Simulation summary

Formula & Case & Method & Remark & Result \\
\hline
wurtzite-phase ZnO(0001) ALD starting surface with 5.6 bridging hydroxyls (OH) per nm² & reaction O-H* + O-GaMe2* → (O)2GaMe* + CH4 (later ligand exchange; following O-H* + GaMe3 → O-GaMe2* + CH4; the grafted Ga is bonded to one O and one OH of the surface), 1.08 nm² simulation cell & r2SCAN+rVV10 & this method missed its lab check on barriers; may be largely strain; the polar slab has an unscreened field & activation barrier relative to an intermediate 1.09 eV; reverse reaction barrier measured from an intermediate 0.96 eV \\
gaseous MnMe & name: methylmanganese & r2SCAN-D4//ωB97X-D3(BJ) & not checked against measurements & anion VDE 0.74 eV \\